scalar-relativistic r2SCAN predicts that an isolated neutral Na–Kr atom pair (collision: head-on, energy: CM frame, electronic state: lowest found) (remark: not checked against measurements) has a distance of closest approach (at 1 eV) of 2.257 Å, a distance of closest approach (at 3 eV) of 1.940 Å, a distance of closest approach (at 10 eV) of 1.602 Å, a distance of closest approach (at 30 eV) of 1.278 Å, a distance of closest approach (at 100 eV) of 0.929 Å and a distance of closest approach (at 300 eV) of 0.693 Å.
PBEsol on r2SCAN geometries gives Al vacancy (V_Al) diffusion in CuAl2 (copper dialuminide) (I4/mcm, tetragonal) (self-diffusion, rich conditions limited only by precipitation of the pure elements or spontaneous vacancies, not by secondary compounds) (remark: the same calculation in r2SCAN missed its lab check; diffusion in real samples may be far faster) an activation energy of diffusion with equilibrium vacancies (Cu-rich) of 1.78 eV and an activation energy of diffusion with equilibrium vacancies (Al-rich) of 2.04 eV.